Calculated properties

DFT-r2SCAN run on Ca4CuZn (No. 123) finished: formation energy from the elements = -0.08 eV/atom
PET-OMat-S (machine-learned potential) run on Sr3CdIn2 (P4/mmm) finished: formation energy from the elements = -0.41 eV/atom